* monoclinic HfO2 (P21/c), Ba on Hf's site next to W on Hf's site, charge 0: r²SCAN (remark: such values missed their lab check, which had only other elements) initial-state Hf 4f binding-energy shift from the perfect crystal (one atom 4.4 Å from the defect's centre) 0.05 eV